Simulation summary

crystal & space group & system & theory & calculated band-gap energy [eV] \\
\hline
AlHf$_2$C & P6$_3$/mmc & in the unit cell of Ta$_2$AlC & HSE & 0.0 \\
Pb$_2$IrCa & Cmcm & +2% equibiaxial strain in (001), other strain components zero & HSE & 0.0 \\